Simulation summary

When one H2O molecule in CaMgSi₂O₆ (amorphous) (transition-state structure in one cell's limiting constriction, whose centre lies 1.51 Å from the nearest atom of the undistorted network, shortest contact 1.24 Å from guest H to host O) is calculated with r2SCAN+rVV10 (remark: a learned potential made the glass; bonds of the glass change; for the intact gas, which may also react with the glass; the gas reacts beyond the saddle; a lower path may be missing), the harmonic wavenumber of the guest with the glass held still (highest mode) is 3170 cm-1, the harmonic wavenumber of the guest with the glass held still (2nd highest mode) is 1560 cm-1, the harmonic wavenumber of the guest with the glass held still (3rd highest mode) is 1370 cm-1, the harmonic wavenumber of the guest with the glass held still (4th highest mode) is 1230 cm-1, the harmonic wavenumber of the guest with the glass held still (5th highest mode) is 1230 cm-1 and the harmonic wavenumber of the guest with the glass held still (6th highest mode) is 1000 cm-1. We ran LDA on r2SCAN+rVV10 geometries on a freestanding (100)-oriented HfO₂ thin film 6 cation layers thick, cut from the ferroelectric orthorhombic Pca2_1 phase (clean 1×2 slab, polar direction c, 1 V_O and 2 substitutional Nd on Hf sites per 51 Å² cell, dopants in cation layer 1 (surface)) (remark: not checked against measurements; the doped film is only metastable; includes a lasting rearrangement of the host) and found that its solution energy (taking up hexagonal Nd2O3 and giving off monoclinic HfO2) is -0.387 eV per Nd and its change on doping in the vacuum-level step (face near the dopants minus far face) is -0.98 eV. We ran DD-PBE0 on F_O in amorphous In-Ga-Zn-O (In:Ga:Zn = 1:4:1) (at the oxygen site whose three bonds to gallium measured 1.83, 1.87 and 1.97 Å before defect formation) (remark: a learned potential made the glass; not checked against measurements; one site in one model) and found that its Fermi level, counted upwards from the conduction band minimum, at which the ion takes two electrons and parts into a neutral O vacancy and a distant ion (charge +1) is -0.05 eV. We ran PBEsol on r2SCAN geometries on interstitial Mo in palladium silicide Pd₂Si (space group #189) (remark: not checked against measurements; a lower, disordered structure isn't counted; it pushes an atom of Pd off its site) and found that its solution energy (against bulk Mo) is 2.46 eV. We ran rev-vdW-DF2 on the elementary step IrF₆* + Si* → IrF₅* + SiF* on Ir(100) (remark: this method puts whole depositions too far uphill) and found that its reaction energy (each species adsorbed separately) is -3.12 eV. We ran DD-r2SCAN on Lu on Hf's site next to a vacancy of O in monoclinic HfO2 (space group P21/c) (on the O site with 3 Hf neighbours at a mean 2.08 Å, net spin 0 μB at charge -1 and 1 μB at charge -2) (remark: the pair isn't bound at some charges) and found that its mass-weighted displacement ΔQ between the charge states (-1/-2) is 2.10 amu^½ Å and its largest displacement of an atom between the charge states (-1/-2) is 0.12 Å. We ran DFT-r2SCAN on Sc substituting for Cu at the Σ5 (210)[001] symmetric tilt grain boundary in fcc Cu (one Sc atom per 0.14 nm² of boundary, pulled along its normal at 0 K with the lateral lattice held, 30-site bicrystal 3.6 Å across at its narrowest with boundaries 12 Å apart) (remark: not checked against measurements) and found that its last normal stress before it first gives way is 10.3 GPa. We ran HSE06 on r2SCAN geometries on an O atom (bonded to 3 Ga at 1.86 to 1.92 Å) in non-crystalline In–Ga–Zn oxide with [In]:[Ga]:[Zn] = 1:3:2 (no defects, quench #6) (remark: such values missed their lab check; a learned potential made the glass) and found that its quadrupole coupling C_Q of ¹⁷O is 4.91 MHz. When a free-standing (1̄11) slab of monoclinic (P21/c) Hf₀.₅Zr₀.₅O₂ with 6 cation layers (Hf and Zr in alternate planes, with 2 H2O taken up on each face, doped with 1 Ge for Hf per 44 Å² cell, dopants in the outermost cation layer at the face with the higher vacuum level before doping) is calculated with one-shot HSE06 on r2SCAN+rVV10 orbitals and geometries (remark: not checked against measurements; includes a lasting rearrangement of the host), the solution energy (taking up rutile GeO2 and giving off monoclinic HfO2) is 0.463 eV per Ge. When interstitial C paired with interstitial H in intermetallic RuAl (space group #221) (CsCl prototype, 108-site supercell, pair distance 2.37 Å, 2 common host neighbours, C coordinated by 2 Al and 4 Ru, H by 2 Ru and 2 Al) is calculated with DFT-r2SCAN (remark: not checked against measurements), the binding energy (positive if they attract) is -0.034 eV. We ran LAK on r2SCAN geometries on an In atom (neighbours O at 2.12, 2.13, 2.17, 2.17, 2.19 and 2.61 Å; nearest metal Ga at 3.04 Å; 4.5 Å from the defect) at an O vacancy with one H 2.0 Å away (charge 0; as H on metal; the missing O was bonded to 1 In, 1 Ga and 1 Zn; the metals nearest to the vacant site are Ga at 1.7 Å, In at 2.3 Å, Zn at 2.6 Å, Zn at 2.9 Å and Ga at 3.4 Å) in non-crystalline In–Ga–Zn oxide with [In]:[Ga]:[Zn] = 2:1:1 (remark: not checked against measurements; a learned potential made the glass; the isotropic part lacks core polarization; this form is never the stable one in HSE06) and found that its isotropic ¹¹⁵In hyperfine coupling is 28.2 MHz, its principal ¹¹⁵In hyperfine value (smallest in size) is 27.4 MHz, its principal ¹¹⁵In hyperfine value (middle in size) is 27.5 MHz and its principal ¹¹⁵In hyperfine value (largest in size) is 29.7 MHz. We ran r2SCAN with HSE06 band edges on Nb on B's site in zinc-blende BP (space group F-43m) (remark: a charge may not be stable) and found that its zero phonon line (electron capture at charge +1) is 1.30 eV.